ωB97M-V//ωB97X-D3(BJ) predicts that the gas-phase abstraction Nb((CH3)3CN)(N(CH3)2)3 + CH3 → Nb((CH3)3CN)(CH3NCH2)(N(CH3)2)2 + CH4 has an Eckart transmission coefficient for the highest-energy transition state at 100 °C of 4.5, an Eckart transmission coefficient for the highest-energy transition state at 200 °C of 2.5, an Eckart transmission coefficient for the highest-energy transition state at 300 °C of 1.8 and an Eckart transmission coefficient for the highest-energy transition state at 400 °C of 1.5.
r2SCAN+rVV10 predicts that the reaction O-H* + SiH3(NiPr2) → O-SiH3* + HNiPr2 (first ligand exchange) on α-quartz SiO2(10-10) with 7.6 vicinal silanols per nm² (1.31 nm² cell) (remark: not checked against measurements) has an adsorption energy before reaction (negative if bound) of -0.76 eV, a reaction energy ΔE, separated reactants → separated products of -0.65 eV, an energy change from separated reactants to products still adsorbed on the surface of -1.00 eV and an E_des of the gaseous product of 0.35 eV.
r2SCAN+rVV10 gives Zn/Si co-substituted wurtzite GaN with cation-site fractions of 8.33% Zn and 8.33% Si ((0001) layer, +2% biaxial strain, one quasi-random Ga40Zn4Si4N48 structure, lowest polarization-inversion path found with no constraint on the path, 48 formula units) a volume per cation at the transition state of 23.32 Å³, a c/a at the transition state of 1.605 and a calculated electronic band gap (at the transition state) of 1.84 eV.
B3LYP-D4/C-PCM predicts that the second transition state in Si-O bond breaking of SiF3-OSi(OH)3 (a SiO2 cluster) by H3O⁺-driven acid hydrolysis in water (2 further explicit waters, etchant at 1 mol/L, associative path; at this point: Si-O forms) has a Si–O(leaving group) distance of 1.653 Å, a magnitude of the imaginary frequency ν‡ of 46 cm-1, a forming Si–O bond distance of 2.647 Å and an attack angle relative to the bond to the leaving group of 78 degrees.